Calculated properties

crystal	space group	system	method	remark	result
Mg2Pb5S5Se2	R3m	-	DFT-r2SCAN	-	ΔEf -0.9 eV per atom
MgAu2Ga	Fm-3m, cubic	+2.4% biaxial strain in the (001) plane	PBEsol+SOC	doubtful	average band velocity magnitude at EF 10.22 10⁵ m/s